Computed values

monoclinic Ni₄SiGe₃ in Pm, +1.5% strain along the [100] axis, no transverse cell relaxation | GGA-PBE | average DOS within approximately ±0.2 eV of the Fermi level 0.295 states/eV per atom | energy relative to the unstrained structure 2.080 meV atom⁻¹ | longitudinal stress in uniaxial tension (+) or compression (−) 3.329 GPa
VTe2, sheet, +1.5% uniaxial strain in its plane, at right angles to a shortest lattice vector | GGA-PBE (remark: doubtful) | average DOS within approximately ±0.2 eV of the Fermi level 0.641 states/eV per atom | spin polarisation near the Fermi level 21.19 %
PbZnSiS4 in R3m | DFT-LDA | average DOS within approximately ±0.2 eV of the Fermi level 0.252 states/eV per atom
monoclinic NiCu₄ in C2/m, +1.5% biaxial strain parallel to (001) | LAK | average DOS within approximately ±0.2 eV of the Fermi level 0.450 states/eV per atom
cubic Sn₃Sb₂ in Pn-3m | WC (remark: doubtful: the k-mesh, or the interpolation on it, may be too coarse) | average DOS within approximately ±0.2 eV of the Fermi level 0.301 states/eV per atom
monoclinic Zr₂Ti₂Si₃Ge in Pm, under +0.75% shear between [100] and [001] | GGA-PBEsol | average DOS within approximately ±0.2 eV of the Fermi level 0.286 states/eV per atom | energy relative to the unstrained structure 0.283 meV atom⁻¹ | stress in shear 0.715 GPa
HfTi2NbN4 in P2/m, at 16 GPa | PW91 | average DOS within approximately ±0.2 eV of the Fermi level 0.402 states/eV per atom
tetragonal La₂TiFeO₆ in P4/mmm | GGA-PBEsol | average DOS within approximately ±0.2 eV of the Fermi level 0.319 states/eV per atom | spin polarisation near the Fermi level -38.87 % | largest on-site spin moment 2.856 Bohr magnetons
rhombohedral GeSi₃C₆ in R3m | GGA-PBE | average DOS within approximately ±0.2 eV of the Fermi level 0.169 states/eV per atom
rock-salt TiN, -1.5% biaxial strain parallel to (001) | DFT-LDA | average DOS within approximately ±0.2 eV of the Fermi level 0.393 states/eV per atom | average Fermi velocity 7.415 10⁵ m/s
hexagonal Ti₄InAlO₂ in P-6m2, -1.6% biaxial strain parallel to (10-10) | PBEsol+U | average DOS within approximately ±0.2 eV of the Fermi level 0.613 states/eV per atom
tetragonal Ba₂SbNbO₆ in P4/mmm | GGA-PBEsol (remark: doubtful) | average DOS within approximately ±0.2 eV of the Fermi level 0.179 states/eV per atom
rhombohedral Li₂V₂O₃Te₃ in R3, in the Li₂Nb₂O₃Te₃ lattice | GGA-PBEsol | average DOS within approximately ±0.2 eV of the Fermi level 0.407 states/eV per atom | spin polarisation near the Fermi level 54.23 %
tetragonal BaTi₃O₆ in P4/mmm | DFT-LDA | average DOS within approximately ±0.2 eV of the Fermi level 0.564 states/eV per atom | spin polarisation near the Fermi level 69.29 % | largest on-site spin moment 0.924 Bohr magnetons
tetragonal Sr₂TiRuO₆ in P4/mmm | r²SCAN | average DOS within approximately ±0.2 eV of the Fermi level 0.128 states/eV per atom
NbWSe3Te in P3m1, +2% uniaxial strain along [1-100], other dimensions held | r2SCAN+D3(BJ) | average DOS within approximately ±0.2 eV of the Fermi level 0.525 states/eV per atom | energy relative to the unstrained structure 4.201 meV atom⁻¹ | longitudinal stress in uniaxial tension (+) or compression (−) 3.084 GPa